Simulation summary

We ran r2SCAN+rVV10 on a neutral Sb atom on Ge's site in clean Ge(001) 2×1 (1.28 nm² supercell) and found that its average antimony–host bond length in the first atomic layer of the surface is 2.67 Å, its ⟨d(Sb–host)⟩ for Sb in atomic layer 2 is 2.67 Å, its mean length of the Sb atom's bonds to the host (in the third atomic layer (between the dimer rows)) is 2.65 Å, its mean length of the Sb atom's bonds to the host (in the third atomic layer (under a dimer row)) is 2.85 Å, its mean length of the Sb atom's bonds to the host (in the fourth atomic layer (between the dimer rows)) is 2.65 Å and its mean length of the Sb atom's bonds to the host (in the fourth atomic layer (under a dimer row)) is 2.62 Å.
We ran r²SCAN on substitutional Al at the N site in an amorphous HfO2 stack between TiN(001) electrodes with 5.2 extra O/nm² (at interface 1, 0.7 Å away from the last atomic plane of the electrode, bonded to 1×Hf and 5×Ti, 8.6×10¹³ cm⁻²) (remark: one site in one model; the defect moves or rebonds away from this site; includes another atom's leaving its site; includes a wider rearrangement of the stack; only its sign was checked against measurements) and found that its Δφ_bn (positive if EWF rises) is -0.60 eV.
When the gas-phase dissociative ionization e⁻ + TiMeF → TiF + CH3⁺ + 2 e⁻ is calculated with B2GP-PLYP-D3(BJ)//ωB97X-D3(BJ) (remark: not checked against measurements), the thermodynamic energy threshold E_thr at 0 K is 12.49 eV.
When the reaction Ru(tmm)(CO)3 → Ru(tmm)(CO)2* + CO* (Ru(tmm)(CO)3 = tricarbonyl(trimethylenemethane)ruthenium) at a full inhibitor layer of butanethiol (bound by BuSH → C4H9* + S* + ½ H2; 2.7 per nm²) on clean W(110) (surface cell area 1.48 nm²) is calculated with optB88-vdW//r2SCAN+rVV10 (remark: not checked against measurements; the inhibitors move aside, over an unknown barrier), the transition-state energy relative to the separated reactants is 0.06 eV, the energy barrier with respect to the adsorbed state is 0.79 eV, the change in transition-state energy due to the inhibitor (inhibited − uninhibited, most favorable site on each) is 4.61 eV and the reaction energy from the separated reactants to the adsorbed products is -0.99 eV.
When Ge3Ni5 (No. 15) (r2SCAN-relaxed structure, c < b < a) is calculated with r2SCAN + Boltzmann transport with a constant mean free path (remark: this method missed its lab check; the bands' parts of the mean Hall coefficient nearly cancel, so unequal scattering could change even its sign), the n_H(295 K) from the magnitude of the mean Hall coefficient is 12.8 ×10²² cm⁻³ and the Hall mobility at 295 K normalized to a 1 nm mean free path is 0.352 cm² V⁻¹ s⁻¹.
We ran r2SCAN ΔSCF on an O atom (neighbours Zn at 1.81 Å (which has 3 O), Ga at 1.83 Å (4 O), In at 2.10 Å (4 O); 3.99 Å from the defect) at an O vacancy holding one H (charge +1; as H on metal; the missing O was bonded to 2 In and 1 Ga; nearest metals In at 2.0 Å, Ga at 2.0 Å, In at 2.1 Å, Ga at 3.0 Å and In at 3.5 Å) in low-density amorphous structure of InGaZnO4 at 5.24 grams per cubic centimetre (remark: not checked against measurements; a learned potential made the glass; without the cell's charged background, about 0.2 eV higher per unit of positive charge) and found that its O 1s core-level shift (CLS) from the mean O binding energy in the pristine film is 0.78 eV.
We ran HSE on vanadium (V, which isn't a vacancy) on Zn's site in wurtzite ZnO (P63mc) (charge +2, spin 1/2, about Cs symmetry, nucleus: O with 1 V at 1.80 Å and 3 Zn at 2.10 to 2.17 Å, 1.8 Å from the atom with the most spin) and found that its ¹⁷O A-tensor eigenvalue of smallest magnitude is -7.08 MHz, its oxygen-17 hyperfine interaction tensor eigenvalue with the middle absolute value is 7.87 MHz, its ¹⁷O HFC principal value A_ii (greatest in magnitude) is 9.77 MHz and its core contribution to the ¹⁷O Fermi contact term is -1.07 MHz.
When the etch step (*Ge)(*GeCl)(*Si)SiCl + HCl(g) → (*Ge)(*Si)SiCl2 + *GeHCl (HCl breaking the Si-Ge dimer bond) on Si0.5Ge0.5(100)-(2×1), with one Cl on each dimer atom (1.22 nm² supercell) is calculated with transition-state theory on ωB97M-V//r2SCAN+rVV10 (remark: r2SCAN+rVV10 missed its lab check on barriers; one random arrangement of the alloy), the log10 of the rate per empty site in s⁻¹ for gas-phase reactant at 1 Torr crossing the barrier at 25 °C is -25.2, the log10 of the rate per empty site in s⁻¹ for gas-phase reactant at 1 Torr crossing the barrier at 250 °C is -13.1, the log10 of the rate per empty site in s⁻¹ for gas-phase reactant at 1 Torr crossing the barrier at 600 °C is -6.6 and the log10 of the rate coefficient in s⁻¹ for crossing the activation barrier from the adsorbed state, 25 °C is -18.4.
When the aqueous conversion of [Cu(H3SiO4)2(H2O)4] (octahedral, doublet, ligand bound by 2 O, protonated at O ×6) to [Cu(H3SiO4)2(H2O)2] (square planar, doublet, ligand bound by 2 O, protonated at O ×6) (balanced by liquid water; ligand, in any protonation state: silicate) is calculated with LC-ωPBE-D3(BJ)/SMD//B3LYP-D4 with no outer waters (remark: not checked against measurements), the standard free energy change ΔG° at 25 °C is -23.9 kJ/mol.
When (11-20) surface of hexagonal close-packed ruthenium with one adsorbed fluorine atom per surface cell (surface area per cell: 80 Å²) is calculated with PBEsol + Boltzmann transport (remark: the same calculation in r2SCAN missed its lab check), the surface diffuseness 1 − p (0 = fully specular) is 0.709, the resistivity size-effect coefficient per surface, Δρ × t, thick-film limit, average over current directions is 5.48 μΩ cm nm, the surface-scattering contribution to the resistivity–thickness product per surface, thick-film limit, current along [0001] is 2.93 μΩ cm nm, the surface-scattering contribution to the resistivity–thickness product per surface, thick-film limit, current along [1-100] is 8.04 μΩ cm nm, the diffuse scattering cross-section per defect, σ_diff is 7.3 Å² and the ρt (defective) − ρt (clean), scaled to an areal defect density of 1 nm⁻² is 0.57 μΩ cm nm.
When wurtzite AlN alloyed with Mg and Ge at 4.17% and 4.17% of the cation sites, respectively (zero external stress, random alloy modelled by one Al44Mg2Ge2N48 SQS, no domain walls) is calculated with GGA-PBEsol (remark: not checked against measurements), the stiffness matrix element C11 is 367 GPa, the stiffness matrix element C12 is 133 GPa, the stiffness matrix element C13 is 105 GPa, the stiffness matrix element C33 is 346 GPa and the stiffness matrix element C44 is 108 GPa.
We ran HSE06//r2SCAN+rVV10 on the removal of one surface atom as SCl2(g) on monolayer MoS2 with 2.9 Cl per nm² adsorbed (1.40 nm² supercell) (remark: not checked against measurements; a rebuilt layer, which a real surface needn't reach; an upper bound; this coverage is unstable against its neighbours, or a lower structure was missed) and found that its E_removal (easiest site found, any ligands from the surface) is 3.04 eV.
We ran r²SCAN on P42/nmc tetragonal ZrO2, Sc on 6.25% of cation sites, compensating O vacancies on 1.56% of O sites (epitaxially strained to the (111) plane of the polar phase at +3% biaxial strain, in its own lowest-energy orientation, single Zr30Sc2O63 SQS) (remark: the same calculation in r2SCAN+rVV10 missed its lab check; the tetragonal cell is distorted, and is tetragonal only on average) and found that its mean static k value at fixed strain is 31.5, its zero-frequency out-of-plane permittivity, strain-clamped, with the fourfold axis roughly 55° from the film normal is 24.4, its smallest principal component of the clamped static dielectric tensor is 19.4, its intermediate principal static dielectric constant at constant strain is 27.6 and its highest principal static k value at fixed strain is 47.3.
When C2H2 adsorbed on Al/Ir-terminated IrAl(110) is calculated with optB88-vdW//rev-vdW-DF2 (remark: the same calculation in rev-vdW-DF2 missed its lab check), the ΔE_ads (negative for stable adsorption) is -2.60 eV and the formation energy with CH4(g) and H2(g) as reference states is 1.83 eV.
We ran a mean-field microkinetic model on r2SCAN+rVV10//rev-vdW-DF2 (worse than guessing on published processes) on thermal ALD of Al3Ta on Al-terminated Al3Ta(110) from Ta((CH3)3CN)(N(CH3)2)3, then Al(CH3)3, then H2 (doses: 10 Pa for 2 s then 100 Pa for 10 s then 100 Pa for 10 s, with 5 s purges) (remark: this model missed its lab check; growth from the precursor alone may be false; the model has no sink for the precursor's carbon, so any that stays limits growth; no growth of Al3Ta, with solid AlN favoured; that may be false, as this functional puts deposition too far uphill; the co-reactant alone keeps depositing its own metal; not yet steady) and found that its net Al growth per cycle at 300 °C is 0.70 atoms/nm² and its net Ta growth per cycle at 300 °C is 0.0055 atoms/nm².
When an antiparallel bilayer of ZrSe2 sliding from AbC AcB to AbC BaC stacking (under a vertical pressure of 1 GPa, sites lettered from the bottom, anions in capitals) is calculated with optB86b-vdW (remark: not checked against measurements), the lattice parameter fixed to that of the isolated monolayer is 3.763 Å, the shift in the vacuum electrostatic potential step, Δ(V_above − V_below) is -197.1 mV, the switchable 2D polarisation (half the magnitude of the change in vertical dipole per unit area) is 0.872 pC/m, the C11 component of the monolayer's 2D stiffness tensor is 67.9 N/m and the C12 component of the monolayer's 2D stiffness tensor is 13.0 N/m.